amorphous InGaZnO4 of low density (5.24 g/cm³), In atom (bonded to 5 O at 2.07 to 2.29 Å), defect-free, quenched sample 5
functional: LAK on r²SCAN geometries
remark: such values missed their lab check, which had only other elements; a learned potential made the glass
quadrupole coupling C_Q of ¹¹⁵In: -172 MHz